Calculated properties

| compound | symmetry | functional | electronic permittivity |
|---|---|---|---|
| VMgLiO4 | Cmcm | PBE+D3 | 3.61 |